Computed values

crystal, case, functional, remark, "log10 of the lowest-barrier hop's rate per second (charge 0, H moves among the metals, at 100 °C)", "log10 of the lowest-barrier hop's rate per second (charge 0, H moves among the metals, at 250 °C)", "log10 of the lowest-barrier hop's rate per second (charge 0, H moves among the metals, at 400 °C)"
oxygen vacancy occupied by two hydrogen atoms in low-density amorphous InGaZnO4 (5.53 g/cm³), site-averaged, HISS + transition-state theory with r2SCAN prefactors, a learned potential made the glass; not checked against measurements, 1.3, 4.6, 6.5